Computed values

PBEsol on HSE06 geometries predicts that the Mg(Ga)–Cd(Ga) center in GaP (charge -1, spin 1/2, about Cs symmetry, nucleus: Ga with 4 P at 2.30 to 2.37 Å, 2.3 Å from the atom with the most spin, mean of 2 alike) (remark: the isotropic part lacks core polarization) has a Fermi contact term for ⁶⁹Ga of -24.7 MHz and an axial hyperfine coupling constant b of ⁶⁹Ga (with A∥ = a + 2b) of -0.96 MHz.

HSE06 hybrid DFT gives Be on Ga's site next to Si on Ga's site in beta-Ga2O3 (space group C2/m) (charge +1, spin 1/2, on the Ga site with 4 O at a mean 1.84 Å and the Ga site with 4 O at a mean 1.84 Å, about Cs symmetry, nucleus: Ga with 6 O at 1.90 to 2.06 Å, 2.06 Å from the atom with the most spin, mean of 2 alike) (remark: the isotropic part lacks core polarization) a Fermi contact term for ⁶⁹Ga of -56.7 MHz and an axial hyperfine coupling constant b of ⁶⁹Ga (with A∥ = a + 2b) of -0.91 MHz.

DD-PBE0 on HSE06 geometries gives the S(N)–Li(Ga) center in GaN (charge +1, spin 1, about Cs symmetry, nucleus: Ga with 4 N at 1.92 to 1.98 Å, 1.98 Å from the atom with the most spin, mean of 2 alike) (remark: the isotropic part lacks core polarization) a Fermi contact term for ⁶⁹Ga of -48.8 MHz and an axial hyperfine coupling constant b of ⁶⁹Ga (with A∥ = a + 2b) of 2.11 MHz.

HSE06 hybrid DFT predicts that Cr on Ga's site in zinc-blende GaAs (space group F-43m) (charge -1, spin 2, about Cs symmetry, nucleus: Ga with 4 As at 2.41 to 2.46 Å, 4.07 Å from the atom with the most spin) (remark: the isotropic part lacks core polarization) has a Fermi contact term for ⁶⁹Ga of 31.8 MHz and an axial hyperfine coupling constant b of ⁶⁹Ga (with A∥ = a + 2b) of 0.84 MHz.